compound & symmetry & functional & energy of Eu²⁺'s lowest 4f-5d absorption [eV] & energy of Eu²⁺'s 5d-4f emission [eV] \\
\hline
Cs1 Lu2 O4 Rb1 & Pnma & r²SCAN+U ΔSCF, scaled to measurement & 2.64 & 1.76 \\